DFT results

rhombohedral VCrCl6 in R3, two-dimensional structure, 1 ML by MACE-MPA-0 (machine-learned potential) (remark: doubtful: it includes the strain energy of another functional's geometry) -> formation enthalpy -1.30 eV atom⁻¹